First-principles data

[r2SCAN meta-GGA] orthorhombic PdCuGaO4 (Imma), Co incorporated on the Pd sublattice (Co_Pd), 1 in 4: substitution energy = -2.0 eV
[DFT (PBEsol)] trigonal Ti6MnP2 (P31m), Hf incorporated on the Ti sublattice (Hf_Ti) (12-fold site), 1 in 18: substitution energy = 0.5 eV
[MACE-MPA-0 (machine-learned potential)] HT-TiPtGe (Pnma): formation energy = -0.8 eV per atom
[DFT (PBEsol)] orthorhombic TaMnNi5Rh (Pmmm): formation energy = -0.3 eV per atom
[PET-MAD-S 1.6 (machine-learned potential)] tetragonal Zr5Zn4Ga (P4/mmm): elastic constant C44 = 56.62 GPa, Poisson's ratio (Hill average) = 0.378, longitudinal speed of sound in a polycrystal = 4.480 km/s, transverse speed of sound in a polycrystal = 1.982 km/s, elastic Debye temperature = 252.2 K
[revTPSS] Ga3Al3P4As2 (Cm), neutral P vacancy (site 2 of 4), 36-atom cell (remark: doubtful): net spin moment of the cell = 0.184 μB, largest spin moment on one atom = 0.010 μB
[DFT (PBEsol)] CeNbO4 (I41/a), (001) surface, 11.2 Å film: work function = 3.5 eV
[HSE06 hybrid DFT] L12 TiRh3, Re incorporated on the Ti sublattice (Re_Ti), 25% Re: density of states within about 0.4 eV of the Fermi level = 0.406 states/eV per atom
[HSE06 hybrid DFT] (001)-oriented orthorhombic ScIrAl2 surface (Cmcm), 3.5 Å film: calculated band gap = 0.0 eV
[HSE12] hexagonal La2RhAs2 (P6_3/mmc): density of states within about 0.2 eV of the Fermi level = 0.274 states/eV per atom
[AM05] rhombohedral B7P2As3Sb2 (R3m), Ni incorporated on the B sublattice (Ni_B) (next to 1 As and 3 P), 1 in 28 (remark: doubtful: the moment doesn't fit the electron count, so bands are partly filled on this k-mesh): net spin moment of the cell = 0.623 μB, largest spin moment on one atom = 0.226 μB
[r²SCAN+D3(BJ)+SOC] monoclinic ordered Cd0.6Hg0.4Te (Cm), neutral Te vacancy (V_Te) (next to 3 Cd and 1 Hg), 30-atom cell, from the pure elements (remark: doubtful: it includes the strain energy of another functional's geometry): formation energy = 2.2 eV
[GW (G₀W₀@r²SCAN)] cubic cesium borohydride (F-43m): calculated band gap = 8.8 eV
[DFT (PBEsol)] (11-20)-oriented trigonal ordered In0.25Al0.75P0.5Sb0.5 surface (P3m1), 6.3 Å film: surface energy = 0.6 J/m²
[r²SCAN+SOC] orthorhombic BaCu2P2 (Cmme), As incorporated on the P sublattice (As_P) (4-fold site), 1 in 12: density of states within about 0.4 eV of the Fermi level = 0.352 states/eV per atom
[HISS] (100)-oriented tetragonal CeRh2Ge2 surface (I4/mmm), 4.1 Å film (remark: doubtful): net magnetic moment = 0.2 μB per atom
[DFT (PBEsol)] tetragonal Y8InSn5 (I-4), neutral Y vacancy (V_Y) (site 2 of 2), 28-atom cell: density of states within about 0.4 eV of the Fermi level = 0.701 states/eV per atom
[HSE06 hybrid DFT] hexagonal YIr6Ge3Si (P-6m2), neutral Ir vacancy (V_Ir) (12-fold site), 33-atom cell: density of states within about 0.4 eV of the Fermi level = 0.254 states/eV per atom
[HSE06 hybrid DFT] hexagonal MoRu3 (P6_3/mmc): calculated band gap = 0.0 eV
[HSE06+D3(BJ)] monoclinic Ta2ZnBr2Cl4 (C2/m) (remark: doubtful: it includes the strain energy of another functional's geometry): formation energy = -1.0 eV per atom
[DFT (PBEsol)] C11b Cr2Al (I4/mmm), Ge substituting for Al, 1 in 9: density of states within about 0.4 eV of the Fermi level = 0.774 states/eV per atom
[DD-RSH-CAM] orthorhombic Ag2CdGeS4 (Pmn2_1): calculated widest gap near the Fermi level = 2.214 eV, calculated gap between filled and empty levels = 2.214 eV [experimental value: Ag2CdGeS4 (orthorhombic, Pna2_1, Pna21): band gap 2.32 eV]
[HISS+SOC] (110)-oriented tetragonal ordered PbSnS1.5Se0.5 surface (P4mm), 11.7 Å film: ionization potential = 4.9 eV
[DFT-LDA] tetragonal ScZrS (P4/nmm), In incorporated on the Sc sublattice (In_Sc), 1 in 8: density of states within about 0.4 eV of the Fermi level = 0.797 states/eV per atom